First-principles data

[HSE06] BaSiTe3 (100) (space group No. 2), film thickness 16.9 Å: calculated bandgap energy = 1.83 eV
[PBEsol+SOC] Cr (space group Im-3m), (311) surface, 3.8 Å film (remark: doubtful): calculated bandgap energy = 0.00 eV [expt.: bulk Cr (bcc, Im-3m): band gap 0 eV (a metal, no gap)]
[HSE06] Cu2AgMg, (100) film, film thickness ca. 10 Å, Miller indices {110} in the underlying tetragonal lattice, Pd substitution at the outermost Ag positions: calculated bandgap energy = 0.00 eV
[r²SCAN+D3(BJ)-ATM] SrScAs (space group P4/nmm): calculated bandgap energy = 0.00 eV
[HSEsol] PdIrLa2 (space group No. 123): calculated bandgap energy = 0.00 eV
[PBEsol] Al3CuFe2, (110) film, approx. thickness 8 Å, Mn instead of the outermost Cu: calculated bandgap energy = 0.00 eV
[HSE12s] SbSe2 (space group C2/m), sheet, 1 layer: calculated bandgap energy = 1.66 eV
[LDA] SiGeC2 (space group No. 115): calculated bandgap energy = 1.40 eV
[PBEsol] Zn3Hg2S4Se (100) (space group No. 119), film thickness 7.9 Å: calculated bandgap energy = 1.23 eV
[PBEsol] CrW, (001) film, slab thickness ca. 13 Å, Miller indices {110} in the underlying cubic lattice, Mn substitution at the outermost Cr positions: calculated bandgap energy = 0.00 eV
[HSE06] Sc5SiSe4 (100) (space group No. 87), film thickness 17.1 Å: calculated bandgap energy = 0.00 eV
[HSE12] Co2P2O7 (space group No. 12): calculated bandgap energy = 5.55 eV
[r2SCAN] Bi3Au2 (0001) (space group No. 194), film thickness 6.7 Å: calculated bandgap energy = 0.00 eV
[HSE12s] Ni2Fe3Mn (110) (space group No. 99), film thickness 4.0 Å: calculated bandgap energy = 0.00 eV
[r2SCAN] Al2GaIn2Sb5 (100) (space group No. 119), film thickness 4.5 Å: calculated bandgap energy = 1.10 eV
[PBEsol] Fe5Co3Pd2 (space group C2/m): calculated bandgap energy = 0.00 eV
[PBEsol] Rh2Cr (space group No. 139): calculated bandgap energy = 0.00 eV
[vdW-DF3-opt2] Au2CuSn3 (space group P6322), (11-20) surface, 11.1 Å film: calculated bandgap energy = 0.00 eV
[r²SCAN+D3(BJ)] ScSbS3 (space group P21/m), sheet, 1 layer: calculated bandgap energy = 1.06 eV
[HSE03] WLuO4 (010) (space group No. 13), film thickness 5.5 Å: calculated bandgap energy = 0.00 eV
[HSE06] PbAu2Y2, (100) film, approx. thickness 8 Å, Cd instead of the outermost Au: calculated bandgap energy = 0.00 eV
[HSE06] AlGa3P2SbAs (space group No. 1): calculated bandgap energy = 1.04 eV
[MS0] In5Ag, (010) film, approx. thickness 13 Å, Pb instead of the outermost In: calculated bandgap energy = 0.00 eV
[LDA] BiInS2 (010) (space group No. 12), film thickness 5.6 Å: calculated bandgap energy = 0.56 eV